Calculated properties

compound & space group & functional & remark & Ti$_{2}$MoNi–Al$_{2}$MoNi mixing energy (P4/mmm endmembers as reference) [meV per atom] \\
\hline
orthorhombic Ti$_{5}$AlMo$_{3}$Ni$_{3}$ & Cmm2, No. 35 & DFT-PBEsol & doubtful: the cell and its end members may not have kept one structure & -0.040 \\